Calculated properties

1. gas-phase dissociation GaCl(OMe)⁺ → GaCl⁺ + OCH3: ωB97M-V//ωB97X-D3(BJ) (remark: not checked against measurements) dissociation energy at 0 K 3.49 eV
2. the gas-phase dissociation GeEt2Cl2⁻ → GeEtCl2 + C2H5⁻: ωB97M-V//ωB97X-D3(BJ) (remark: not checked against measurements) dissociation energy at 0 K 4.12 eV
3. gas-phase release of a singly charged sulfur cation from HfS₂⁺ to form HfS: ωB97M-V//ωB97X-D3(BJ) (remark: not checked against measurements) dissociation energy at 0 K 6.61 eV
4. anion fragmentation (TiCl(NH₂)₃⁻ → TiCl(NH₂)₂ + NH₂⁻, gas phase): ωB97M-V//ωB97X-D3(BJ) (remark: not checked against measurements) dissociation energy at 0 K 3.72 eV
5. gas-phase NH₂ elimination from MoO₂(NH₂)⁻ yielding MoO₂⁻: ωB97M-V//ωB97X-D3(BJ) (remark: not checked against measurements) dissociation energy at 0 K 3.81 eV
6. the gas-phase dissociation Hf(OMe)4⁺ → Hf(OMe)3⁺ + OCH3: ωB97M-V//ωB97X-D3(BJ) (remark: not checked against measurements) dissociation energy at 0 K 1.89 eV
7. gas-phase dissociation TiF4(NH3)⁺ (in loosely held pieces) → TiF3(NH3)⁺ + F: ωB97M-V//ωB97X-D3(BJ) (remark: not checked against measurements) dissociation energy at 0 K 2.26 eV
8. gas-phase dissociation GaMe2(nPr)⁻ → GaMe(nPr) + CH3⁻: ωB97M-V//ωB97X-D3(BJ) (remark: not checked against measurements; the ion is at best metastable) dissociation energy at 0 K 3.05 eV
9. gas-phase dissociation MoCpBr⁻ → MoBr + Cp⁻: ωB97M-V//ωB97X-D3(BJ) (remark: not checked against measurements) dissociation energy at 0 K 3.00 eV
10. dissociation of gas-phase NbO₂Cl⁺ into NbOCl⁺ and O: ωB97M-V//ωB97X-D3(BJ) (remark: not checked against measurements) dissociation energy at 0 K 3.76 eV
11. gas-phase dissociation BMe2(OiPr)⁺ → BMe2 + OiPr⁺ (rearranged): ωB97M-V//ωB97X-D3(BJ) (remark: not checked against measurements) dissociation energy at 0 K 2.13 eV
12. dissociation of GeClBr⁻ into GeCl and Br⁻ in the gas phase: ωB97M-V//ωB97X-D3(BJ) (remark: not checked against measurements) dissociation energy at 0 K 1.67 eV
13. gas-phase dissociation Sn(CH2tBu)Cl3⁻ → Sn(CH2tBu)Cl2 + Cl⁻: ωB97M-V//ωB97X-D3(BJ) (remark: not checked against measurements) dissociation energy at 0 K 1.90 eV
14. dissociation of gas-phase SnF₃⁺ into SnF₂⁺ and F: ωB97M-V//ωB97X-D3(BJ) (remark: not checked against measurements) dissociation energy at 0 K 3.48 eV
15. gas-phase dissociation Rh(Me-amd)(CO)⁺ → Rh(Me-amd) + CO⁺, Me-amd: N,N'-dimethylacetamidinato: ωB97M-V//ωB97X-D3(BJ) (remark: not checked against measurements; a ground state's spin is unsure) dissociation energy at 0 K 9.54 eV
16. unimolecular decomposition SbHBr⁻ → H + SbBr⁻ in vacuum: ωB97M-V//ωB97X-D3(BJ) (remark: not checked against measurements) dissociation energy at 0 K 2.60 eV
17. gas-phase dissociation iBu⁺ (rearranged) → Me2C=CH2 + H⁺, parent molecule: isobutyl radical: ωB97M-V//ωB97X-D3(BJ) (remark: not checked against measurements) dissociation energy at 0 K 8.36 eV
18. breakup of the free BN⁺ molecular ion into atomic nitrogen and B⁺, parent molecule: boron mononitride: ωB97M-V//ωB97X-D3(BJ) (remark: not checked against measurements) dissociation energy at 0 K 1.69 eV
19. dissociation of gas-phase TaOBr₂⁺ into TaBr₂⁺ and O: ωB97M-V//ωB97X-D3(BJ) (remark: not checked against measurements) dissociation energy at 0 K 7.08 eV
20. gas-phase release of a singly charged chlorine cation from RuCl(CO)⁺ to form Ru(CO): ωB97M-V//ωB97X-D3(BJ) (remark: not checked against measurements) dissociation energy at 0 K 8.11 eV
21. gas-phase O₂CH elimination from ZrCl₃(O₂CH)⁻ yielding ZrCl₃⁻: ωB97M-V//ωB97X-D3(BJ) (remark: not checked against measurements; a ground state's spin is unsure) dissociation energy at 0 K 5.40 eV
22. the gas-phase dissociation Ru(CO)5⁺ → Ru(CO)4 + CO⁺: ωB97M-V//ωB97X-D3(BJ) (remark: not checked against measurements) dissociation energy at 0 K 8.10 eV
23. unimolecular decomposition SiHBr₂⁻ → H + SiBr₂⁻ in vacuum: ωB97M-V//ωB97X-D3(BJ) (remark: not checked against measurements) dissociation energy at 0 K 3.18 eV
24. the gas-phase dissociation GeHMe2Cl⁺ → GeMe2Cl + H⁺: ωB97M-V//ωB97X-D3(BJ) (remark: not checked against measurements) dissociation energy at 0 K 7.13 eV
25. the gas-phase dissociation RhO⁺ → Rh⁺ + O: ωB97M-V//ωB97X-D3(BJ) (remark: not checked against measurements; unsure, as CCSD(T) disagrees; an atom's spin-orbit lowering may be too small) dissociation energy at 0 K 2.56 eV
26. gas-phase dissociation MoCl3(OMe)⁻ → MoCl3 + OCH3⁻: ωB97M-V//ωB97X-D3(BJ) (remark: not checked against measurements) dissociation energy at 0 K 4.20 eV
27. gas-phase dissociation LiMe⁻ → Li + CH3⁻: ωB97M-V//ωB97X-D3(BJ) (remark: not checked against measurements; more diffuse functions might bind the anion more) dissociation energy at 0 K 2.23 eV
28. gas-phase dissociation RuMeCl2⁻ → RuCl2⁻ + CH3: ωB97M-V//ωB97X-D3(BJ) (remark: not checked against measurements) dissociation energy at 0 K 1.75 eV
29. gas-phase dissociation EtOH⁺ → OEt⁺ (rearranged) + H, parent molecule: ethanol: ωB97M-V//ωB97X-D3(BJ) (remark: not checked against measurements) dissociation energy at 0 K 0.42 eV
30. the gas-phase dissociation PH(OMe)⁺ → PH⁺ + OCH3: ωB97M-V//ωB97X-D3(BJ) (remark: not checked against measurements) dissociation energy at 0 K 5.56 eV
31. gas-phase dissociation Nb(NtBu)F⁻ → NbF + NtBu⁻: ωB97M-V//ωB97X-D3(BJ) (remark: not checked against measurements; a ground state's spin is unsure) dissociation energy at 0 K 6.14 eV
32. gas-phase dissociation Al(C5Me5)Me2⁻ (rearranged) → Al(C5Me5)Me + CH3⁻: ωB97M-V//ωB97X-D3(BJ) (remark: not checked against measurements; the ion is at best metastable) dissociation energy at 0 K 2.98 eV